DFT results

inward Cl diffusion at the tetragonal MoSi2(110) surface with Mo/Si termination, 1.9 Cl nm⁻², incorporation from the most stable surface site into the most stable subsurface site (2.15–4.3 Å deep) by r2SCAN+rVV10 + harmonic transition-state theory on rescaled rev-vdW-DF2 geometries and vibrations (remark: not checked against measurements; a lower route may have been missed; the saddle leads to a state with a displaced host atom) -> log₁₀ k (T = 200 °C, k in s⁻¹) -98.5, log₁₀ k (T = 300 °C, k in s⁻¹) -79.3, log₁₀ k (T = 400 °C, k in s⁻¹) -65.8
AlH2(Me-amd) adsorbed on Al-terminated NiAl(100), Me-amd: N,N'-dimethylacetamidinate by rev-vdW-DF2 -> C–C bond length in the adsorbate 1.53 Å, longest intra-adsorbate Al-H bond length 1.76 Å
(001)-oriented SnF4 surface, ligand transfer F* + Ga(CH3)3 → CH3* + GaF(CH3)2, which hands CH3 to a top Sn atom (originally bonded to 6 F), 1.65 nm² supercell by RPBE//r2SCAN+rVV10 (remark: not checked against measurements; its electronic state is in doubt) -> pre-reaction adsorption energy, negative for a bound state 0.42 eV
GaN, B_Ga-V_N associate, total spin moment of 0 μB in the +3 charge state and 1 μB in the +2 charge state by HSE06 hybrid DFT (remark: one charge is never the lowest (negative U)) -> ε(+3/+2) − E_v 0.89 eV, E_c − ε(+3/+2) 2.32 eV
Zn2SnO4 (P4122) with Mo on 12.5% of the Sn sites (1.5×10²¹ cm⁻³), periodic array of neutral dopants, at the undoped r2SCAN lattice, no spin-orbit coupling by LAK on r2SCAN geometries (remark: not checked against measurements) -> Mo character at the bottom of the conduction band 1.7 %, minority-spin CBM minus majority-spin CBM 0.021 eV
amorphous HfO2 surface with F at an areal density of 6.7 atoms/nm², surface Hf atom (bonded to 5 O and F, and to C of the adsorbate; 3.3 Å below the adsorbate-free surface's top heavy atom) beside intact adsorbed AlMe3, 0.84 nm⁻² coverage by PBEsol ΔSCF on r2SCAN+rVV10 geometries (remark: its lab check passed, but had no case like this; one small patch, and a learned potential made the glass; the surface is metastable, as it has a lower form; its calibration, in a metal, may not carry over; less sure for a transition metal in a compound) -> Hf 4f7/2 binding energy (referenced to the vacuum level of the adsorbate-free surface, calibrated to one measured line) 22.25 eV
α-cristobalite SiO2(101) slab bearing 4.9 single silanols (≡Si-OH) per square nanometer of surface, band of the bend of OH bonded to Si (mixed with the Si-O stretch of OH bonded to Si; 2 modes per cell) at the reacting site after the step O-MoCl4* + H2O → O-MoCl3(OH)* + HCl (earlier: MoCl5 binds at O-H and loses Cl as HCl), 1.6 nm² surface cell by rev-vdW-DF2 (remark: such values missed their lab check in r2SCAN+rVV10; the product may have lower forms) -> intensity-weighted centroid of the harmonic frequencies 982 cm^-1
cubic BAs (No. 216), C_As-H_i associate, charge 0, C3v symmetry, atom: the defect's C, with 1 H and 3 B as neighbours by r2SCAN meta-GGA -> maximum eigenvalue of the atom's 3×3 on-site Hessian block (all other atoms frozen) 20.4 eV/Å², self-force constant along the middle principal axis with the rest of the lattice frozen 20.3 eV/Å², on-site force constant along the softest direction (all other atoms fixed) 20.3 eV/Å²
reaction Rh(acac)(CO)2* + H* → Rh(CO)2* + Hacac* on Rh(100), Hacac: acetylacetone (enol), acac: acetylacetonate by rev-vdW-DF2 (remark: this method missed its lab check; DFT didn't follow the whole path) -> E_TS − E_IS, with the reactants adsorbed separately as the initial state 1.52 eV
a single F adatom on Pd(100) by DFT (PBEsol) (remark: the same calculation in r2SCAN+rVV10 missed its lab check on barriers) -> lowest-barrier direction's hop activation energy 0.124 eV
bixbyite In2O3 (Ia-3), Ba on In's site, S6-symmetric In site, charge -1 by r2SCAN meta-GGA -> interatomic separation r(Ba-O) for the 3 O atoms closest to Ba 2.51 Å, harmonic barium–oxygen stretch constant for the 3 closest oxygen atoms 4.3 eV/Å², d(Ba–O) for the 4th–6th nearest O atoms 2.60 Å, radial spring constant between barium and the 4th to 6th closest oxygen atoms 2.6 eV/Å²
rutile TiO2 with 4 Ti replaced by Zn and 8 by Ta in a supercell of 12 formula units, minimum-energy arrangement found, unstressed, SG P42/mnm, parent rutile axes a ≤ b, single domain, T = 0 K, fixed strain by r2SCAN+rVV10 with PBEsol's Born charges and ε∞ (remark: this method missed its lab check; undoped rutile TiO2 comes out much too soft) -> large-signal permittivity along b over ±1 MV/cm 36.7, induced polarization ΔP along b at E = 1 MV/cm 3.16 μC/cm2, charged energy density for a b-axis field of 1 MV/cm 1.53 J/cm³